Computed values

conversion of surface-bound cyclo[C(CHCH2)CHCHCHCH] to cyclo[C(CHCH)CHCHCHCH] by O adatoms, with OH* as co-product, on Co(0001); rev-vdW-DF2 (remark: not checked against measurements); reaction energy (each species adsorbed separately) 0.29 eV